Computed values

r2SCAN+rVV10 gives the reaction Hf(OiPr)* + iPrOH(g) → Hf(OiPr)2* + H* (on O) at a top Hf atom (originally bonded to 6 O) on clean ($\bar{1}$11)-oriented slab of monoclinic HfO$_2$ (1.31 nm² slab cell) (remark: not checked against measurements) a reaction energy of the ligand's uptake of -1.77 eV.